First-principles data

The (111) surface of CuBe in Pm-3m (15.4 Å slab, relaxed in the 1×1 cell, cut between atomic planes 0.77 Å apart, with Cu outermost on one side and Be on the other, on the side cut with Be outermost, for the Cu atom 0.62 Å below the outermost atom) was studied in r2SCAN, where its atomic displacement along the outward surface normal from the bulk-truncated position equals -0.09 Å, its displacement parallel to the surface from the ideal bulk site equals 0.00 Å, its Bader charge equals -2.28 e and its minimum Cu-Be distance equals 2.226 Å.
Within r2SCAN, a (111)-oriented surface of indium monoarsenide (InAs) in F-43m, #216 (As atom 0.85 Å below the topmost atom on the In-terminated face of a relaxed 21.2 Å thick (1×1) slab, opposite face As-terminated, cleaved between planes 2.65 Å apart) (remark: may depend on the slab's thickness) is found to have an atomic displacement along the outward surface normal from the bulk-truncated position of 0.05 Å, a displacement parallel to the surface from the ideal bulk site of 0.00 Å, a Bader charge of -0.80 e, a minimum As-In distance of 2.635 Å and an atomic moment μat of 0.08 μB.
A (100)-oriented surface of hafnium(IV) carbide (HfC) in Fm-3m, #225 (16.2 Å slab model cleaved across an interlayer gap of 2.32 Å, relaxed with (1×1) periodicity, each face ending in Hf and C, C atom nearest the vacuum) was studied in r2SCAN, where its atomic displacement along the outward surface normal from the bulk-truncated position equals 0.00 Å, its displacement parallel to the surface from the ideal bulk site equals 0.00 Å, its Bader charge equals -1.94 e and its minimum C-Hf distance equals 2.322 Å.
The open step edge parallel to [11-2] between (111) terraces of nickel disilicide (NiSi2) (structure fluorite, unreconstructed, terrace termination whole Si-Ni-Si layer, step height one layer, vicinal plane (375), terrace width 9.5 Å, edge termination second in energy ranking in PBEsol at midway chemical potentials, minimum-coordination atom Si (5 neighbours), stoichiometric, Si site with 9 neighbours inside 2.80 Å) was studied in PBEsol, where its z − z_bulk (z along the outward normal of the vicinal surface) equals 0.09 Å and its average change from bulk in the lengths of bonds to neighboring atoms equals 0.0 %.
A (0001)-oriented surface of titanium disilicide (TiSi2) in P6222, #180 (C40 crystal cleaved between atomic layers separated by 2.19 Å, 19.7 Å slab ending in Ti and Si at both top and bottom, after relaxation in the 1×1 cell, Si atom 0.07 Å deeper than the outermost atom) was studied in r2SCAN, where its atomic displacement along the outward surface normal from the bulk-truncated position equals -0.05 Å, its displacement parallel to the surface from the ideal bulk site equals 0.06 Å, its Bader charge equals -0.64 e and its shortest Si-Si interatomic distance equals 2.527 Å.
Within PBEsol, the [-111] step on the (211) surface of wolfram (W) in Im-3m, #229 (12-fold coordinated W atom (neighbors within 3.28 Å) on the stepped (312) surface with 6.7 Å wide terraces and unreconstructed single-layer steps) is found to have a z − z_bulk (z along the outward normal of the vicinal surface) of 0.05 Å, an average change from bulk in the lengths of bonds to neighboring atoms of -0.5 % and a centroid of the occupied d-projected DOS with respect to EF of -2.64 eV.
A (210)-oriented surface of strontium monoxide (SrO) in Fm-3m, #225 (slab thickness: 16.2 Å, surface cell: 1×1 (relaxed), spacing of the cleaved atomic planes: 1.15 Å, termination: Sr/O on each side, site: outermost Sr) was studied in r2SCAN (remark: may depend on the slab's thickness), where its atomic displacement along the outward surface normal from the bulk-truncated position equals -0.07 Å, its displacement parallel to the surface from the ideal bulk site equals 0.20 Å, its Bader charge equals 1.53 e and its minimum Sr-O distance equals 2.351 Å.
Within r2SCAN+rVV10, a (10-10)-oriented surface of hafnium(IV) sulfide (HfS2) in P-3m1, #164 (1T polytype, 15.7 Å slab, relaxed in the 1×1 cell, cut between atomic planes 1.05 Å apart, with S outermost on both sides, for the S atom 2.21 Å below the outermost atom) (remark: may depend on the slab's thickness) is found to have an atomic displacement along the outward surface normal from the bulk-truncated position of 0.06 Å, a displacement parallel to the surface from the ideal bulk site of 0.13 Å, a Bader charge of -1.12 e and a minimum S-Hf distance of 2.496 Å.
Within r2SCAN, a (10-10)-oriented surface of lithium metaniobate (LiNbO3) in R3c, #161 (LiNbO3-type structure, 13.3 Å slab, relaxed in the 1×1 cell, cut between atomic planes 1.13 Å apart, with O outermost on both sides, on one of the slab's two faces, for the Li atom 0.76 Å below the outermost atom) (remark: a lower magnetic state may have been missed; a lower structure may be missing; may depend on the slab's thickness) is found to have an atomic displacement along the outward surface normal from the bulk-truncated position of 0.19 Å, a displacement parallel to the surface from the ideal bulk site of 0.16 Å, a Bader charge of 0.91 e and a minimum Li-O distance of 1.902 Å.
Within r2SCAN, a (100)-oriented surface of Cu3Au in Pm-3m, #221 (L12 structure, 18.7 Å slab, relaxed in the 1×1 cell, cut between atomic planes 1.87 Å apart, with Cu outermost on one side and Cu and Au on the other, on the side cut with Cu outermost, for the outermost Cu atom) is found to have an atomic displacement along the outward surface normal from the bulk-truncated position of -0.06 Å, a displacement parallel to the surface from the ideal bulk site of 0.00 Å, a Bader charge of 0.08 e and a shortest Cu-Cu interatomic distance of 2.589 Å.